Simulation summary

Crystal & Symmetry & System & Method & Remark & Result \\
\hline
FeSi-type ruthenium monosilicide & #198 & interstitial Pd (Pd$_{\mathrm{i}}$), μ$_{i}$ = μ$_{i}$(pure element) for every species & rev-vdW-DF2 with HSE06 band edges & an unsure finite-size correction; a lower state may be missing; not checked against measurements & ΔH$_{f}$ (E$_{F}$ = E$_{VBM}$ + E$_{g}$/2) 5.03 eV; equilibrium charge state for a mid-gap Fermi level 0.00 e \\
GaAl3P4 & P-43m & interstitial Li, an ordered alloy, with the pure elements as reservoirs & HSE06 & a lower state may be missing; not checked against measurements & ΔH$_{f}$ (E$_{F}$ = E$_{VBM}$ + E$_{g}$/2) -0.50 eV; equilibrium charge state for a mid-gap Fermi level 1 e; formation energy (charge +1, Fermi level at VBM) -1.65 eV \\
ordered Mg$_{0.5}$Zn$_{0.5}$Se & #115 & Be atom occupying a Mg lattice site (BeMg), ordered alloy, elemental reference states for all atomic chemical potentials & rev-vdW-DF2 with HSE06 band edges & not checked against measurements & ΔH$_{f}$ (E$_{F}$ = E$_{VBM}$ + E$_{g}$/2) 0.94 eV; equilibrium charge state for a mid-gap Fermi level 0.00 e \\
ordered inverse spinel dizinc stannate & #91 & Mg atom occupying a Zn lattice site (MgZn), substitutional 4a site bonded to 6 O, mean bond length at the site 2.13 Å, atoms exchanged with the pure elemental phases & r2SCAN with HSE06 band edges & not checked against measurements & ΔH$_{f}$ (E$_{F}$ = E$_{VBM}$ + E$_{g}$/2) -2.88 eV; equilibrium charge state for a mid-gap Fermi level 0.00 e \\
hexagonal lanthanum sesquioxide & #164 & Al atom occupying a La lattice site (AlLa), μ$_{i}$ = μ$_{i}$(pure element) for every species & r2SCAN with HSE06 band edges & not checked against measurements & ΔH$_{f}$ (E$_{F}$ = E$_{VBM}$ + E$_{g}$/2) 1.94 eV; equilibrium charge state for a mid-gap Fermi level 0.00 e \\
ordered AlSb$_{0.125}$As$_{0.875}$ & #216 & interstitial Au (Au$_{\mathrm{i}}$), ordered alloy, elemental reference states for all atomic chemical potentials & HSE06 & a lower state may be missing; not checked against measurements & ΔH$_{f}$ (E$_{F}$ = E$_{VBM}$ + E$_{g}$/2) 1.88 eV; equilibrium charge state for a mid-gap Fermi level 1 e; formation energy (charge +1, Fermi level at VBM) 1.05 eV; formation energy (charge -1, Fermi level at VBM) 3.68 eV \\
ordered AlSb$_{0.75}$As$_{0.25}$ & #215 & interstitial Zn (Zn$_{\mathrm{i}}$), ordered alloy, elemental reference states for all atomic chemical potentials & HSE06 & a lower state may be missing; not checked against measurements & ΔH$_{f}$ (E$_{F}$ = E$_{VBM}$ + E$_{g}$/2) 1.49 eV; equilibrium charge state for a mid-gap Fermi level 1 e; formation energy (charge +2, Fermi level at VBM) 0.58 eV; formation energy (charge +1, Fermi level at VBM) 0.78 eV; formation energy (charge 0, Fermi level at VBM) 1.51 eV \\
ordered Ga$_{0.75}$Al$_{0.25}$P & #215 & Mo atom occupying an Al lattice site (MoAl), ordered alloy, elemental reference states for all atomic chemical potentials & r2SCAN with HSE06 band edges & not checked against measurements & ΔH$_{f}$ (E$_{F}$ = E$_{VBM}$ + E$_{g}$/2) 2.85 eV; equilibrium charge state for a mid-gap Fermi level 0.00 e \\
ordered Mg$_{0.25}$Zn$_{0.75}$Se & #215 & Fe atom occupying a Zn lattice site (FeZn), ordered alloy, elemental reference states for all atomic chemical potentials & rev-vdW-DF2 with HSE06 band edges & not checked against measurements & ΔH$_{f}$ (E$_{F}$ = E$_{VBM}$ + E$_{g}$/2) 1.56 eV; equilibrium charge state for a mid-gap Fermi level 0.00 e \\
luzonite Ga$_{0.75}$Al$_{0.25}$As & - & B atom occupying an Al lattice site (BAl), ordered alloy, elemental reference states for all atomic chemical potentials & HSE06 & not checked against measurements & ΔH$_{f}$ (E$_{F}$ = E$_{VBM}$ + E$_{g}$/2) 1.98 eV; equilibrium charge state for a mid-gap Fermi level 0.00 e; formation energy (charge 0, Fermi level at VBM) 1.98 eV \\
cubic boron nitride & - & Mn atom occupying a B lattice site (MnB), μ$_{i}$ = μ$_{i}$(pure element) for every species & r2SCAN with HSE06 band edges & not checked against measurements & ΔH$_{f}$ (E$_{F}$ = E$_{VBM}$ + E$_{g}$/2) 6.73 eV; equilibrium charge state for a mid-gap Fermi level 0.00 e \\
stibnite (diantimony trisulfide) & - & interstitial Al (Al$_{\mathrm{i}}$), μ$_{i}$ = μ$_{i}$(pure element) for every species & rev-vdW-DF2 with HSE06 band edges & a lower state may be missing; not checked against measurements & ΔH$_{f}$ (E$_{F}$ = E$_{VBM}$ + E$_{g}$/2) -1.32 eV; equilibrium charge state for a mid-gap Fermi level 3 e \\
2H-molybdenum(IV) selenide & - & interstitial Fe (Fe$_{\mathrm{i}}$), μ$_{i}$ = μ$_{i}$(pure element) for every species & r2SCAN+rVV10 with HSE06 band edges & a lower state may be missing; not checked against measurements & ΔH$_{f}$ (E$_{F}$ = E$_{VBM}$ + E$_{g}$/2) 2.11 eV; equilibrium charge state for a mid-gap Fermi level 1 e \\
Aurivillius-phase strontium bismuth tantalum oxide & #36 & P atom occupying a Bi lattice site (PBi), μ$_{i}$ = μ$_{i}$(pure element) for every species & HSE06 & not checked against measurements & ΔH$_{f}$ (E$_{F}$ = E$_{VBM}$ + E$_{g}$/2) -3.11 eV; equilibrium charge state for a mid-gap Fermi level 2 e; formation energy (charge +2, Fermi level at VBM) -6.87 eV; formation energy (charge 0, Fermi level at VBM) -1.05 eV \\
rhombohedral dibismuth triselenide & - & interstitial Pt (Pt$_{\mathrm{i}}$), μ$_{i}$ = μ$_{i}$(pure element) for every species & HSE06 & a lower state may be missing; a hybrid suits this metal reservoir poorly; not checked against measurements & ΔH$_{f}$ (E$_{F}$ = E$_{VBM}$ + E$_{g}$/2) 0.63 eV; equilibrium charge state for a mid-gap Fermi level 2 e; formation energy (charge +4, Fermi level at VBM) -0.58 eV; formation energy (charge +2, Fermi level at VBM) -0.20 eV; formation energy (charge 0, Fermi level at VBM) 0.68 eV \\
Bi$_{3}$SbTe$_{6}$ & #166 & interstitial Cu (Cu$_{\mathrm{i}}$), ordered alloy, elemental reference states for all atomic chemical potentials & HSE06 & a lower state may be missing; not checked against measurements & ΔH$_{f}$ (E$_{F}$ = E$_{VBM}$ + E$_{g}$/2) 0.22 eV; equilibrium charge state for a mid-gap Fermi level 1 e; formation energy (charge +1, Fermi level at VBM) -0.14 eV \\